DFT results

r²SCAN+rVV10 predicts that a short-circuited metal-insulator-metal stack (metal: Mo(110), insulator: wurtzite Al0.67Sc0.33N(0001)) (8 cation planes thick, ordered alloy with zigzag chains of the rarer cation, at +2% biaxial strain, bcc Mo strained to fit the film, abrupt single-domain model, at the interface that the polarization points toward) (remark: not checked against measurements; the electrode is strained by up to 5.7%) has an areal density of contacts between nitrogen in the film and molybdenum in the electrode of 1.2 per nm², a minimum N(film)–Mo(electrode) interatomic distance d_min of 2.59 angstrom, a ⟨d⟩ of N(film)–Mo(electrode) contacts of 2.59 angstrom, an areal density of contacts between aluminum in the film and molybdenum in the electrode of 18.5 per nm², a minimum Al(film)–Mo(electrode) interatomic distance d_min of 2.73 angstrom and a ⟨d⟩ of Al(film)–Mo(electrode) contacts of 2.96 angstrom.